Calculated properties

## tetragonal GeO2 (101) on rhombohedral ZnTiO3 (0001)
r2SCAN+rVV10 with HSE06 band edges results
E_v(GeO2) - E_v(ZnTiO3): -2.09 eV
E_c(GeO2) - E_c(ZnTiO3): -3.10 eV

## Pmc21 ScAlN2(100) [wurtzite (11-20)] on P-3m1 MgBe2N2(0001)
r2SCAN+rVV10 with HSE06 band edges results
E_v(ScAlN2) - E_v(MgBe2N2): -0.24 eV
E_c(ScAlN2) - E_c(MgBe2N2): -1.46 eV